Calculated properties

Ca₃Pt₂Zn₂P₄ (space group #164) was studied in r2SCAN, where its calculated band gap with SOC equals 0.00 eV. CuHgPdO₄ (space group #74) was studied in r2SCAN+U, where its energy above the convex hull equals 5 meV per atom, its density ρ equals 8.38 g/cc and its formation energy with SOC equals -0.624 eV per atom.